Compound; Space group; System; measured; Method; Remark; Result
ZrTa2Al4; I4/mmm; -; -; PET-OMat-S (machine-learned potential); -; "elastic modulus C44 78.91 GPa; Poisson's ratio (Voigt–Reuss–Hill average) 0.241; longitudinal sound velocity v_l (polycrystalline) 5.600 km/s; shear sound speed (polycrystalline) 3.272 km/s; Debye temperature derived from elastic moduli 414.3 K"
MgZnS2; P3m1; -; -; HSE06 hybrid DFT; -; calculated minimum direct band gap 3.639 eV
Sr2ZnNAs; P21/m; (0 1 0) facet, 8.0 Å thick film; -; HSE06 hybrid DFT; -; calculated minimum direct band gap 1.502 eV
NiCuAl2; P4/mmm; (1 1 0) facet, 4.1 Å thick film; -; LDA (VWN); -; electronic DOS in a window of about ±0.2 eV centered on the Fermi energy 0.330 states/eV per atom
AlB2-type BaGa2; P6/mmm; -; a = 4.429, c = 5.076 Å (AlB2 type); r2SCAN meta-GGA; doubtful: the k-mesh, or the interpolation on it, may be too coarse; "lattice parameter a 4.399 Å; lattice constant c 5.165 Å; mean bond length at the Ga site for 3-fold coordination 2.540 Å"
LaH2Cl; R-3m; 2D slab, 3L; -; r2SCAN+D3(BJ); -; VBM depth below vacuum 6.47 eV
Pd2NiTe4; C2/m; (010) surface, 10.2 Å film; -; r2SCAN meta-GGA; -; γ_surf 0.50 J m-2
NbMo3S8; -; neutral Mo vacancy (VMo) (site 3 of 3) in a sheet, 36-site supercell, all Δμ = 0 relative to the elemental phases; -; rMS-RPBEl; doubtful: it includes the strain energy of another functional's geometry; E_form 6.70 eV
La3NbO7; C2221; Sr substituting for La (6-fold site), 8.33% Sr; undoped La3NbO7 (phase not stated): band gap = 3.9 eV (powder); HSE06 hybrid DFT; -; "calculated widest band gap in the vicinity of the Fermi level 4.150 eV; calculated energy gap between occupied and unoccupied states 0.000 eV; net spin magnetic moment per cell 1 μ_B; largest atomic spin magnetic moment 0.259 μ_B"
Ti4Fe; I4/m; (100) surface, 14.1 Å film; -; OFR2; -; workfunction 3.71 eV
AuCuSn2; R-3; Fe atom occupying a Cu lattice site (FeCu) (next to 1 Au, 1 Cu and 6 Sn), site fraction 1/6; -; r2SCAN meta-GGA; -; "electronic DOS in a window of about ±0.4 eV centered on the Fermi energy 0.364 states/eV per atom; spin polarization P close to the Fermi level -11.75 %; net spin magnetic moment per cell 2.356 μ_B; largest atomic spin magnetic moment 2.653 μ_B"
Zr2Pd4ZnAl; P-3m1; -; -; PET-OMat-S (machine-learned potential); without LO-TO splitting; highest phonon wavenumber at q = 0 (without LO–TO splitting) 304 cm-1
Ga2Al2P3Sb; Amm2; Te atom occupying a Sb lattice site (TeSb), site fraction 1/4; -; r2SCAN meta-GGA; -; "lattice parameter a 3.964 Å; lattice parameter b 8.060 Å; lattice constant c 11.23 Å; average bond length at the dopant site (4 nearest neighbors) 2.657 Å; volumetric strain based on volume per atom 0.104 %"
Hf2TiPd2Ni2Sb4; P1; Cu atom occupying a Ni lattice site (CuNi) (site 1 of 2), site fraction 1/6; -; DFT (PBEsol); -; electronic DOS in a window of about ±0.4 eV centered on the Fermi energy 0.437 states/eV per atom
lithium niobite (LiNbO2); -; Al atom occupying a Nb lattice site (AlNb), site fraction 1/8; -; RS-DDH; doubtful; calculated widest band gap in the vicinity of the Fermi level 0.614 eV
ScSb5Se6Te3; Cm; sheet, 1 layer; -; HSE06+D3; doubtful; E_vac − E_CBM 3.70 eV